Computed values

When Al₄Fe₃Mn (P4/mmm, no. 123) is calculated with r²SCAN, the elastic constant (C11) is 316 GPa, the elastic constant (C12) is 1.7 GPa, the elastic constant (C13) is 84.3 GPa, the elastic constant (C33) is 201 GPa, the elastic constant (C44) is 103 GPa and the elastic constant (C66) is 19.3 GPa.
We ran r²SCAN+U on CaLaFeSbO6 (P1) and found that its elastic constant (C24) is 4.1 GPa, its elastic constant (C25) is 10.2 GPa, its elastic constant (C26) is 9.4 GPa, its elastic constant (C34) is -1.4 GPa, its elastic constant (C35) is -10.8 GPa and its elastic constant (C36) is 5.4 GPa.